Simulation summary

Formula & Case & Method & Remark & Thermodynamic transition level ε(+1/-1) relative to the 4H-SiC valence band maximum [eV] \\
\hline
interstitial H near the interface of nitrided SiO2 on 4H-SiC(11-20) & 5.3 Å into the 4H-SiC from interface 2, bonded to 1 C + 1 Si at charge +1, bonded to 4 Si at charge -1 & DFT-r2SCAN & one site in one model; its depth differs with its charge; the same calculation in HSE06 missed its lab check & 1.41 \\